Computed values

At the PBE level, NiFe3TbC (space group P6/mmm, no. 191) shows a formation energy from the elements of -0.13 eV per atom.
At the PBE0 level, ScGaAl2N4 (space group P-42m) (+2.25% shear strain between [001] and [100]) shows a calculated VBM–CBM gap of 5.01 eV.
At the r2SCAN level, CdZnO2 (space group Cm) (P1 order with 54% unlike pairs) shows a volume per atom of 14.0 Å³ per atom.
According to SevenNet-l3i5 (machine-learned potential), Au4V (space group I4/m, no. 87) ((110) plane strained biaxially by -2.4%) has a volume per atom of 17.2 Å³ per atom.
According to LDA, CrMo5Zr2N8 (space group P2/m, no. 10) has an electronic DOS in a window of about ±0.4 eV centered on the Fermi energy of 0.452 states/eV per atom.
At the PBE level, NbZrN2 (space group P4/mmm, no. 123) (+0.75% uniaxial strain parallel to [100]) shows an electronic DOS in a window of about ±0.2 eV centered on the Fermi energy of 0.466 states/eV per atom, a ΔE vs. the undeformed cell of 0.601 meV per atom and a σ_uniaxial (tensile > 0) of 2.400 GPa.
According to r2SCAN, PbLa2GeO6 (space group P4/mmm, no. 123) has an electronic DOS in a window of about ±0.2 eV centered on the Fermi energy of 0.500 states/eV per atom.
According to PBE, TaMoN2 (space group P-3m1) has an electronic DOS in a window of about ±0.2 eV centered on the Fermi energy of 0.408 states/eV per atom and a mean Fermi speed of 6.025 10⁵ m/s.